Q: What does r²SCAN give for substitutional Mg on the B site (Mg_B) in c-BN (in the q = -1 charge state)?
A: The Mg displacement from the ideal lattice site is 0.00 Å.